Calculated properties

Calculations on intermetallic NiZn₂ [Pnma, #62] with r²SCAN yield a net spin moment of 0.00 μB/atom.

Calculations on Zn₃SnC₄N₈ [C2, #5] with r²SCAN yield a net spin moment of 0.00 μB/atom.